crystal; symmetry; system; functional; remark; result
cubic aluminum nitride (AlN); No. 216; Co at the Al position, Co doping level: 12.5%; mBJ; -; "M_tot per cell 4.005 μ_B; largest single-site spin moment (m_max) 2.865 μ_B"
BaSrS2O8; P-3m1; V substituting for S, 1 in 6; r2SCAN; -; "M_tot per cell 1 μ_B; largest single-site spin moment (m_max) 0.290 μ_B"
double perovskite La2CoPtO6; -; neutral H in an interstitial position, cell size N_atoms = 40; r2SCAN; -; "M_tot per cell 11 μ_B; largest single-site spin moment (m_max) 2.542 μ_B"
Sc4Ru7Ge6; Im-3m; Mn substituting for Ru (6-fold site), 1 in 14; r2SCAN+rVV10; doubtful; M_tot per cell 1.381 μ_B
orthorhombic Cs4H3Br; No. 47; neutral Cs vacancy (site 1 of 3), cell size N_atoms = 32; r2SCAN; -; "M_tot per cell 1 μ_B; largest single-site spin moment (m_max) 0.151 μ_B"
Cd4Se3Te; Amm2; neutral Cd vacancy (next to 4 Se), 32-atom cell; PBEsol+D3; doubtful: the moment doesn't fit the electron count, so bands are partly filled on this k-mesh; "M_tot per cell 0.550 μ_B; largest single-site spin moment (m_max) 0.093 μ_B"
Zn5Se4Te; Cm; Fe substituting for Zn (next to 3 Se and 1 Te), 1 in 15; LDA; -; "M_tot per cell 4 μ_B; largest single-site spin moment (m_max) 3.062 μ_B"
rhombohedral Na3LuCl6; No. 146; neutral Na vacancy (site 3 of 3), cell size N_atoms = 30; r2SCAN+D4; -; "M_tot per cell 0.995 μ_B; largest single-site spin moment (m_max) 0.136 μ_B"
hexagonal diamond Si; P63/mmc; Li substituting for Si, 1 in 48; PBEsol; doubtful: the moment doesn't fit the electron count, so bands are partly filled on this k-mesh; "M_tot per cell 1.25 μ_B; largest single-site spin moment (m_max) 0.107 μ_B"
orthorhombic MgZn6O7; No. 44; neutral Zn vacancy (site 1 of 3), cell size N_atoms = 28; PBEsol; doubtful: the moment doesn't fit the electron count, so bands are partly filled on this k-mesh; "M_tot per cell 1.775 μ_B; largest single-site spin moment (m_max) 0.308 μ_B"
CuRh2O4; Fd-3m; F substituting for O, 1 in 16; vdW-DF; -; "M_tot per cell 1.492 μ_B; largest single-site spin moment (m_max) 0.160 μ_B"
orthorhombic BaMnZnSe3; No. 63; S at the Se position (6-fold site), 1 of 18 replaced; PBEsol; not the ground state; "M_tot per cell 30 μ_B; largest single-site spin moment (m_max) 4.425 μ_B"